[HSEsol] HfZrMo [I4mm]: DOS within ~0.2 eV of EF = 1.136 states/eV per atom, average vF = 3.691 10⁵ m/s